Simulation summary

Task: estimate the BEEF-vdW result for Sc3Co4Pd2In2Sn in Immm.
Answer: volume 16.4 Å³ per atom

Q: What does r²SCAN+U give for RbFe5Ti5F36 in P2/m?
A: The energy of formation is -3.15 eV per atom.

Q: What does r2SCAN give for the (110) surface of CaFe4As12 in Im-3?
A: The surface energy is 1.06 J/m².

Q: What does r2SCAN give for HfV₂Co in Pmma, #51?
A: The volume is 14.6 Å³ per atom.

Q: What does r²SCAN+U give for BaFe2TiO6 in P3m1?
A: The calculated least direct gap is 0.88 eV.

Task: estimate the r2SCAN result for a (112̄8) slab of Nb₃VN₄ in P6₃/mmc, #194.
Answer: surface energy 2.89 J/m²

Q: What does PBEsol+DMFT at 600 K with a fixed double counting give for CoPd₂Au₂ in I4/mmm, #139 (double counting: fixed, bands: pbesol, kelvin: 600)?
A: The magnetic ions' share of the states at the poorer edge of the gap by DMFT, taken as 0 if there is no gap or a wide band sets it is 0.00 %.

Task: estimate the r2SCAN result for IrCu₂Ag in P4/nmm, #129.
Answer: density 13.04 g/cm³, energy above competing phases 48 meV/atom, cohesive energy 4.40 eV/atom and states at Fermi level 0.41 per eV per atom

Q: What does r²SCAN, for one domain at 0 K give for NaSrSb in F4̄3m, #216?
A: The size of the longitudinal piezoelectric coefficient d along c is 0.0 pC/N.

Task: estimate the r2SCAN result for NiAl2 in Fm-3m.
Answer: density 4.17 g/cm³, energy above competing phases 89 meV/atom, cohesive energy 4.39 eV/atom and states at Fermi level 0.42 per eV per atom

Q: What does r²SCAN+rVV10 give for Pb3Se4 in C2/m?
A: The energy of formation is -0.49 eV per atom.

Task: estimate the r2SCAN result for a (103) slab of Mn₂Be in I4/mcm, #140.
Answer: surface energy 2.34 J/m²

Task: estimate the r2SCAN result for Zn₂N in P6̄m2, #187.
Answer: volume 12.7 Å³ per atom

Task: estimate the r2SCAN result for CrMn2Co3B3 in Pmma.
Answer: bulk modulus 229 GPa

Q: What does r2SCAN give for MnGaSi in P4mm, #99?
A: The density is 6.04 g/cm³, the energy above competing phases is 76 meV/atom, the cohesive energy is 3.73 eV/atom and the states at Fermi level is 0.33 per eV per atom.

Task: estimate the r²SCAN+rVV10 result for orthorhombic vanadium(V) oxide in Pmmn, #59.
Answer: bulk modulus 79 GPa
Experiment gives it a bulk modulus of 50 GPa.